BaSmAlO₄ in P2₁2₁2₁ / r²SCAN / shear modulus 64 GPa / Young's modulus 164 GPa
Al₄Ge₃O₁₂ in P2₁2₁2 / r²SCAN / shear modulus 112 GPa / Young's modulus 277 GPa
Ti₃BO in Cmcm / r²SCAN / shear modulus 115 GPa / Young's modulus 288 GPa
BaNdON in P4/nmm / r²SCAN / shear modulus 24 GPa / Young's modulus 65 GPa